Computed values

a test of r2SCAN+U's magnetic order (no splitting calculated) gives CoO in P42/mnm a HSE06 mean altermagnetic band splitting of 0.000 eV.